formula, symmetry, method, result
Ca2FeO4, I4/mmm, r2SCAN+U, absorptive part of the interband relative permittivity at 3 eV 6.3; absorptive part of the interband relative permittivity at 5 eV 1.2
CuMn2GeS4, I-42m, DFT (r2SCAN), absorptive part of the interband relative permittivity at 3 eV 6.0; absorptive part of the interband relative permittivity at 5 eV 5.5
PdZr2Sb3, "P-4m2, No. 115", DFT (r2SCAN), absorptive part of the interband relative permittivity at 0.5 eV 24; absorptive part of the interband relative permittivity at 0.75 eV 32; absorptive part of the interband relative permittivity at 1 eV 29; absorptive part of the interband relative permittivity at 1.25 eV 19; absorptive part of the interband relative permittivity at 1.5 eV 20; absorptive part of the interband relative permittivity at 2 eV 15
Pt6PdMg5, "Immm, No. 71", DFT (r2SCAN), absorptive part of the interband relative permittivity at 0.5 eV 82; absorptive part of the interband relative permittivity at 0.75 eV 48; absorptive part of the interband relative permittivity at 1 eV 31; absorptive part of the interband relative permittivity at 1.25 eV 24; absorptive part of the interband relative permittivity at 1.5 eV 19; absorptive part of the interband relative permittivity at 2 eV 18
AlZn8Cu6, "R-3, No. 148", DFT (r2SCAN), absorptive part of the interband relative permittivity at 3 eV 13; absorptive part of the interband relative permittivity at 5 eV 5.2
In3GeO6, Cmc21, DFT (r2SCAN), absorptive part of the interband relative permittivity at 0.5 eV 7.7; absorptive part of the interband relative permittivity at 0.75 eV 2.0; absorptive part of the interband relative permittivity at 1 eV 1.3; absorptive part of the interband relative permittivity at 1.25 eV 1.2; absorptive part of the interband relative permittivity at 1.5 eV 0.96; absorptive part of the interband relative permittivity at 2 eV 0.32
LaPdCuAu, R3m, DFT (r2SCAN), absorptive part of the interband relative permittivity at 0.5 eV 70; absorptive part of the interband relative permittivity at 0.75 eV 51; absorptive part of the interband relative permittivity at 1 eV 36; absorptive part of the interband relative permittivity at 1.25 eV 24; absorptive part of the interband relative permittivity at 1.5 eV 20; absorptive part of the interband relative permittivity at 2 eV 16
AgRhSc4, "F-43m, No. 216", DFT (r2SCAN), absorptive part of the interband relative permittivity at 3 eV 12; absorptive part of the interband relative permittivity at 5 eV 6.1
Mn7SmO12, "Im-3, No. 204", r2SCAN+U, absorptive part of the interband relative permittivity at 3 eV 1.8; absorptive part of the interband relative permittivity at 5 eV 4.8
gamma-ErH3, -, DFT (r2SCAN), absorptive part of the interband relative permittivity at 0.5 eV 0.00; absorptive part of the interband relative permittivity at 0.75 eV 0.00; absorptive part of the interband relative permittivity at 1 eV 0.00; absorptive part of the interband relative permittivity at 1.25 eV 0.00; absorptive part of the interband relative permittivity at 1.5 eV 0.01; absorptive part of the interband relative permittivity at 2 eV 0.47
AlEr2Si2, "Immm, No. 71", DFT (r2SCAN), absorptive part of the interband relative permittivity at 3 eV 16; absorptive part of the interband relative permittivity at 5 eV 9.8
Ga2In2Mg3, "P-1, No. 2", DFT (r2SCAN), absorptive part of the interband relative permittivity at 3 eV 7.9; absorptive part of the interband relative permittivity at 5 eV 1.7